With r²SCAN+DMFT on the frontier bands at 600 K, we obtain for O3-NaTiO₂ (bands: r2scan, kelvin: 600) an instantaneous local moment √⟨m_z²⟩ from DMFT for the frontier bands of 1 μ_B.
Calculations on GdTiO3 [Pnma] (bands: r2scan, kelvin: 600) with r²SCAN+DMFT on the frontier bands at 600 K yield an instantaneous local moment √⟨m_z²⟩ from DMFT for the frontier bands of 1 μ_B.